DFT results

| crystal | space group | case | theory | remark | total magnetic moment of the 16-atom cell at a tensile strain of 5.9% [Bohr magnetons] | total magnetic moment of the 16-atom cell at a tensile strain of 8.4% [Bohr magnetons] | total magnetic moment of the 16-atom cell at a tensile strain of 10.9% [Bohr magnetons] | total magnetic moment of the 16-atom cell at a tensile strain of 13.4% [Bohr magnetons] | total magnetic moment of the 16-atom cell at a tensile strain of 15.9% [Bohr magnetons] |
|---|---|---|---|---|---|---|---|---|---|
| aluminum nitride (AlN) | No. 186 | ordered substitutional alloy with C occupying 1/8 of the N sites, wurtzite, neutral Al₈N₇C cell (Cm), pulled along [0001] with lateral and shear stresses relaxed to zero | r²SCAN | the structure may change to another form before the highest stress; the cell distorts with no load, and only one orientation of that was followed | 1 | 1 | 1 | 1 | 1 |